DFT results

formula & case & theory & remark & initial-state Ga 1s binding energy relative to the average for gallium in the defect-free film [eV] & initial-state Ga 1s core-level binding energy shift relative to the same atom in the defect-free structure [eV] \\
\hline
InGaZnO4 in a low-density amorphous state at 4.75 g/cm³ & Ga atom (bonded to 4 O; 3.09 Å from the defect) at an O vacancy holding two H (charge +2; as one H on metal and a hydroxyl; the missing O was bonded to 1 In, 1 Ga and 1 Zn; nearest metals Ga at 1.8 Å, In at 2.1 Å, Zn at 2.6 Å, Ga at 3.1 Å and Zn at 3.8 Å) & r2SCAN & not checked against measurements; a learned potential made the glass; without the cell's charged background, about 0.2 eV higher per unit of positive charge; with the core hole its sign may differ & 0.10 & -0.06 \\